Simulation summary

Ga2SeS (space group R3m), sheet, 3 layers by PBE+D3(BJ) => avg. NN distance r_NN 2.419 Å, z_max − z_min of the atomic positions 20.42 Å, mean spacing of neighbouring layers 7.839 Å
Sc2InN3 (space group P21/m), (100) surface, 16.6 Å film by DFT (PBEsol) => avg. NN distance r_NN 2.174 Å, film thickness t from the outermost nuclear positions 15.29 Å, separation of the closest pair of atoms 1.992 Å
Pt1 Te1 (space group P6₃/mmc), (10-10)-oriented surface, 18.3 Å thick film by DFT (PBEsol) => avg. NN distance r_NN 2.770 Å, film thickness t from the outermost nuclear positions 16.80 Å, separation of the closest pair of atoms 2.753 Å
rock-salt zirconium(IV) carbide (space group Fm-3m), (001)-oriented surface, 9.4 Å thick film by DFT (PBE) => avg. NN distance r_NN 2.303 Å, film thickness t from the outermost nuclear positions 7.044 Å, separation of the closest pair of atoms 2.254 Å
titanium(IV) oxide-II (space group Pbcn), (100)-oriented surface, 6.8 Å thick film by DFT (PBEsol) => avg. NN distance r_NN 1.834 Å, film thickness t from the outermost nuclear positions 6.580 Å, separation of the closest pair of atoms 1.770 Å
fcc cobalt metal, (001)-oriented surface, 8.8 Å thick film by DFT (PBE) => avg. NN distance r_NN 2.449 Å, film thickness t from the outermost nuclear positions 6.936 Å, separation of the closest pair of atoms 2.440 Å
Nb1 S2 Se2 W1 (space group Cm), two-dimensional (2D) nanosheet, 1L by PBE+D3(BJ) => avg. NN distance r_NN 2.474 Å, z_max − z_min of the atomic positions 3.411 Å, lattice parameter a 3.298 Å, lattice parameter b 5.721 Å
Ge1 Pt1 Si1 Ti1 (space group Pmn2₁), (100)-oriented surface, 3.7 Å thick film by DFT (PBE) => avg. NN distance r_NN 2.429 Å, film thickness t from the outermost nuclear positions 2.204 Å, separation of the closest pair of atoms 2.341 Å
caesium graphite (CsC₈) (space group P6/mmm), (10-10)-oriented surface, 8.6 Å thick film by DFT (PBEsol) => avg. NN distance r_NN 1.612 Å, film thickness t from the outermost nuclear positions 9.156 Å, separation of the closest pair of atoms 1.424 Å
La1 Ni1 Pt1 Si2 (space group I4mm), (100)-oriented surface, 4.2 Å thick film by DFT (PBEsol) => avg. NN distance r_NN 2.469 Å, film thickness t from the outermost nuclear positions 2.143 Å, separation of the closest pair of atoms 2.253 Å
epsilon-tantalum(III) nitride (space group P-62m), (10-10)-oriented surface, 7.6 Å thick film by DFT (PBE) => avg. NN distance r_NN 2.092 Å, film thickness t from the outermost nuclear positions 5.627 Å, separation of the closest pair of atoms 2.056 Å
Al1 Ga1 In4 N6 (space group Cm), (010)-oriented surface, 5.1 Å thick film by r2SCAN meta-GGA => avg. NN distance r_NN 1.982 Å, film thickness t from the outermost nuclear positions 3.322 Å, separation of the closest pair of atoms 1.905 Å
Al2 Ge1 O7 Si1 (space group Cm), (010)-oriented surface, 7.8 Å thick film by r2SCAN meta-GGA => avg. NN distance r_NN 1.713 Å, film thickness t from the outermost nuclear positions 6.841 Å, separation of the closest pair of atoms 1.590 Å
Cu3 Sn1 (space group P6₃/mmc), (0001)-oriented surface, 8.4 Å thick film by DFT-LDA => avg. NN distance r_NN 2.568 Å, film thickness t from the outermost nuclear positions 6.599 Å, separation of the closest pair of atoms 2.529 Å
CuPt-ordered In₀.₅Al₀.₅P, (11-20)-oriented surface, 8.0 Å thick film by DFT (PBEsol) => avg. NN distance r_NN 2.389 Å, film thickness t from the outermost nuclear positions 6.754 Å, separation of the closest pair of atoms 2.336 Å
chalcopyrite CGSe, (110)-oriented surface, 7.9 Å thick film by DFT (PBEsol) => avg. NN distance r_NN 2.354 Å, film thickness t from the outermost nuclear positions 6.641 Å, separation of the closest pair of atoms 2.304 Å
ordered Sn₀.₅Si₀.₅O₂ (space group P-42₁m), (100)-oriented surface, 9.1 Å thick film by DFT (PBE) => avg. NN distance r_NN 1.764 Å, film thickness t from the outermost nuclear positions 8.814 Å, separation of the closest pair of atoms 1.640 Å
YSc2N3 (space group Immm), (010) surface, 4.7 Å film by DFT (PBE) => avg. NN distance r_NN 2.169 Å, film thickness t from the outermost nuclear positions 2.574 Å, separation of the closest pair of atoms 2.115 Å
Fe3Sn (space group Fm-3m), (110) surface, 8.4 Å film by DFT (PBEsol) => avg. NN distance r_NN 2.491 Å, film thickness t from the outermost nuclear positions 7.239 Å, separation of the closest pair of atoms 2.399 Å
AuNiSn (space group I4/mmm), (001) surface, 18.8 Å film by r2SCAN meta-GGA => avg. NN distance r_NN 2.669 Å, film thickness t from the outermost nuclear positions 16.21 Å, separation of the closest pair of atoms 2.628 Å
C1 Si1 Sn2 (space group R3m), (11-20)-oriented surface, 7.7 Å thick film by DFT-LDA => avg. NN distance r_NN 2.098 Å, film thickness t from the outermost nuclear positions 7.042 Å, separation of the closest pair of atoms 1.757 Å
Au3Bi (space group Pmmn), (100) surface, 9.1 Å film by DFT (PBEsol) => avg. NN distance r_NN 2.808 Å, film thickness t from the outermost nuclear positions 6.781 Å, separation of the closest pair of atoms 2.742 Å
Co1 Cu1 Si2 (space group Pmn2₁), (010)-oriented surface, 15.6 Å thick film by DFT (PBE) => avg. NN distance r_NN 2.309 Å, film thickness t from the outermost nuclear positions 14.41 Å, separation of the closest pair of atoms 2.248 Å
Li2NbBiO6 (space group R-3), (11-20) surface, 10.5 Å film by DFT (PBE) => avg. NN distance r_NN 1.958 Å, film thickness t from the outermost nuclear positions 9.796 Å, separation of the closest pair of atoms 1.777 Å
Se4 Sn1 Ti1 (space group Imma), (110)-oriented surface, 5.3 Å thick film by DFT (PBE) => avg. NN distance r_NN 2.512 Å, film thickness t from the outermost nuclear positions 3.675 Å, separation of the closest pair of atoms 2.411 Å
Pb2 S3 Sn1 (space group Immm), (010)-oriented surface, 8.8 Å thick film by DFT (PBEsol) => avg. NN distance r_NN 2.824 Å, film thickness t from the outermost nuclear positions 5.697 Å, separation of the closest pair of atoms 2.782 Å
ordered W₀.₅Mo₀.₅Si₂ (space group C2/m), (100)-oriented surface, 3.9 Å thick film by DFT (PBEsol) => avg. NN distance r_NN 2.493 Å, film thickness t from the outermost nuclear positions 2.453 Å, separation of the closest pair of atoms 2.453 Å
Bi1 Ge1 Sb1 Se1 Te3, two-dimensional (2D) nanosheet by DFT (PBE) => avg. NN distance r_NN 2.985 Å, z_max − z_min of the atomic positions 10.71 Å, lattice parameter a 4.268 Å, mean interatomic distance between tellurium and its 3 nearest neighbouring atoms 3.020 Å, mean interatomic distance between selenium and its 3 nearest neighbouring atoms 2.889 Å
ordered Mg₀.₂Hg₀.₈S (space group I-4m2), (100)-oriented surface, 4.1 Å thick film by DFT (PBEsol) => avg. NN distance r_NN 2.440 Å, film thickness t from the outermost nuclear positions 3.573 Å, separation of the closest pair of atoms 2.382 Å
Ge1 Se1 Sn4 Te4 (space group R3m), (11-20)-oriented surface, 4.3 Å thick film by DFT (PBEsol) => avg. NN distance r_NN 2.826 Å, film thickness t from the outermost nuclear positions 2.273 Å, separation of the closest pair of atoms 2.532 Å
EuGe2-type calcium disilicide (space group P-3m1), (11-20)-oriented surface, 11.6 Å thick film by DFT (PBEsol) => avg. NN distance r_NN 2.601 Å, film thickness t from the outermost nuclear positions 10.12 Å, separation of the closest pair of atoms 2.350 Å
Br1 Cl1 Hf2 N2 (space group R3m), two-dimensional (2D) nanosheet, 3 layers thick by PBE+D3(BJ) => avg. NN distance r_NN 2.343 Å, z_max − z_min of the atomic positions 25.31 Å, mean spacing of neighbouring layers 9.465 Å